Simulation summary

Cd6Mg4S3SeTe6 (C2, monoclinic) by HSE06 => mean distance from Se to its 4 nearest neighbours 2.682 Å, mean distance from S to its 4 nearest neighbours 2.592 Å
Cl6MnNaTl2 (I4/m, tetragonal), substitutional Pb impurity at the Na site (PbNa), 1 in every 5 substituted by GAM => net spin moment of the cell 21 μB, largest spin moment on one atom 4.103 μB
Y3Ir2Pd (Cmmm) by HSE06 => density of states within about 0.4 eV of the Fermi level 0.339 states/eV per atom, shear modulus (Hill average) 48.52 GPa, Young's modulus (Hill average) 128.6 GPa, Poisson's ratio (Hill average) 0.325
Zn2Al3InSi2N8 (C2) by SG4 (remark: doubtful) => hole mass (harmonic mean over directions) 0.863 m_e
CInNSi (P3m1, trigonal) by PBE0 => calculated band gap 3.42 eV
Al3AsGa2P4 (Imm2, orthorhombic) by r2SCAN => lattice constant a 3.893 Å, lattice constant b 3.894 Å, lattice constant c 27.50 Å
Al4Cu2Ti3(1 1 0) (C2/m, monoclinic), film thickness 11.2 Å by PET-OMAD-S (machine-learned potential) => surface energy 1.98 J/m2
H6NiSr(11-20) (R-3m, rhombohedral), film thickness 7.0 Å by r2SCAN+rVV10 => surface energy 0.80 J/m2